DFT results

Calculations on a Zn atom (bonded to 4 O; 2.47 Å from the defect) at an O vacancy holding two H (charge +2; as one H on metal and a hydroxyl; the missing O was bonded to 1 In, 1 Ga and 2 Zn; nearest metals Ga at 1.8 Å, Zn at 2.1 Å, In at 2.3 Å, Zn at 2.5 Å and Zn at 3.3 Å) in a-InGaZnO4 model prepared by cooling at 270 K/ps with HSE06 on r2SCAN geometries (remark: such values missed their lab check; a learned potential made the glass) yield a ⁶⁷Zn quadrupolar coupling constant C_Q of -20.4 MHz.